## tetragonal Co₈Cu (I4/mmm)
HSE06 results
calculated band gap Eg: 0.00 eV

## triclinic In₂PAs (P1), neutral phosphorus-on-arsenic antisite (PAs) (site 2 of 2), 32-atom host supercell
r2SCAN results
mean outward relaxation of the nearest neighbours around the defect: -0.061 Å
maximum change in position of a host atom: 0.064 Å

## MoCo2Pt (I-4m2)
PBEsol results
elastic stiffness constant C12: 236.8 GPa
elastic stiffness constant C13: 210.3 GPa
elastic stiffness constant C33: 448.2 GPa
elastic stiffness constant C44: 157.9 GPa
largest atomic spin magnetic moment: 1.065 Bohr magnetons
Hill-averaged Poisson ratio: 0.299

## RbCN5O2 (P1), Si substituting for N (site 4 of 5), 1 in 20
LDA results
total spin magnetic moment of the cell: 1 Bohr magnetons
largest atomic spin magnetic moment: 0.570 Bohr magnetons

## K2CuNbSe4 (Fddd)
HSE06 results
remark: doubtful: it includes the strain energy of another functional's geometry
ΔHf: -1.07 eV atom⁻¹

## NiCu5 (Amm2), (010) surface, 7.5 Å film
HSE06 results
density of states within about 0.2 eV of the Fermi energy: 0.243 states/eV per atom

## monoclinic cadmium metastannate (CdSnO₃) (P2₁/m), substitutional indium impurity at the tin site (InSn), substitution level 1/6
r2SCAN results
total spin magnetic moment of the cell: 1 Bohr magnetons
largest atomic spin magnetic moment: 0.190 Bohr magnetons

## paramontroseite VO2 (Pnma), H substituting for O (site 1 of 2), 1 in 16
HSE06 results
remark: doubtful: it includes the strain energy of another functional's geometry
substitution energy: 3.40 eV

## trigonal Pb₂Bi₂S₃Po₂ (P3̄m1), neutral hydrogen interstitial (Hᵢ), 36-atom host supercell
rVV10 results
remark: doubtful: the cell's symmetry or starting geometry may have kept it from a lower structure
total spin magnetic moment of the cell: 1 Bohr magnetons
largest atomic spin magnetic moment: 0.501 Bohr magnetons

## tetragonal Ag₅InF₈ (I4̄), neutral native fluorine interstitial (Fᵢ), 28-atom host supercell
SCAN+rVV10 results
total spin magnetic moment of the cell: 1 Bohr magnetons
largest atomic spin magnetic moment: 0.347 Bohr magnetons

## hexagonal LuRhSn (P6̄2m), (101̄0) facet, slab thickness = 6.5 Å
HSE06 results
vacuum work function: 3.72 eV

## trigonal NaSr₂Ta₃O₉ (P3̄m1), neutral tantalum vacancy (VTa) (site 1 of 2), 30-atom supercell, referenced to the pure elements
SevenNet-0 (machine-learned potential) results
defect formation enthalpy ΔHf: 4.10 eV